[r2SCAN+rVV10] PtTeSe3S (space group P1): formation enthalpy = -0.17 eV atom⁻¹
[vdW-DF2] ordered In₀.₇₅Ga₀.₂₅N (space group No. 166), (11-20) face, 4.8 Å film (remark: doubtful): vacuum work function = 4.78 eV